Computed values

Within DFT-r2SCAN, CmP₃O₉ [No. 20] is found to have an absolute local spin moment on curium including SOC of 6.30 μ_B.

BiZr₂O₂ [No. 139] was studied in DFT-r2SCAN, where its density of states at the Fermi level equals 0.30 per eV per atom.

In experiments on Cu2O(SO4) (dolerophanite, C2/m), the density is 4.17 g/cm³ (specific gravity). Within r²SCAN+U, Cu2O(SO4) [Pnnm] is found to have an energy above the convex hull of 64 meV per atom and a D_calc of 3.86 g/cm³.

Within r²SCAN+rVV10, Rb₂ReI₂Br₄ [No. 87] is found to have a largest local spin moment inside an integration sphere of 1.97 μ_B.

Within DFT-r2SCAN, Ba2Mg15Al2 [R-3m] is found to have a bulk elastic modulus of 35 GPa.

SnSbO₂Br [No. 63] was studied in DFT-r2SCAN, where its 5p-projected electron count per Sb site in the occupied bands equals 1.5, its normalized first moment of the occupied Sb 5p projected density of states about the VBM equals -4.40 eV, its 2p-projected electron count per O site in the occupied bands equals 5.0, its normalized first moment of the occupied O 2p projected density of states about the VBM equals -4.36 eV, its 4p-projected electron count per Br site in the occupied bands equals 5.5 and its normalized first moment of the occupied Br 4p projected density of states about the VBM equals -2.29 eV.

Within DFT-r2SCAN, Y5Ni2Te [I4/mcm] is found to have a density of states at the Fermi energy including spin-orbit interaction of 0.77 per eV per atom.

CaBi4Si3O13 [P63] was studied in DFT-r2SCAN, where its energy above the convex hull equals 9 meV per atom, its cohesive energy equals 5.25 eV/atom, its D_calc equals 6.82 g/cm³ and its formation energy E_f calculated with spin–orbit coupling (SOC) equals -2.195 eV/atom.